DFT results

According to DFT-PBE, In4AsP3 (Cc) (remark: doubtful: the gap is so narrow that the bands may be inverted) has an average electron effective mass of 0.02 m₀.

At the vdW-DF2 level, SnWO5 (Pmn21) (-3% biaxial strain in the (001) plane) shows an average electron effective mass of 0.44 m₀.